Calculated properties

GeSi5 [P-6m2], neutral silicon-on-germanium antisite, 48 atoms/cell by DD-RSH-CAM -> computed largest energy gap near the Fermi level 0.835 eV, computed gap between the highest occupied and lowest unoccupied levels 0.835 eV